the (11-23)[1-100] symmetric tilt grain boundary in AlB2-type TiB2 | GGA-PBEsol (remark: not checked against measurements) | grain boundary energy: 3.278 J/m²
dissociation step *CHC(C)NCHC → *CCHNCC + *CH on the (111) facet of Ni | optB88-vdW//rev-vdW-DF2 (remark: not checked against measurements) | reaction energy (each species adsorbed separately): -0.21 eV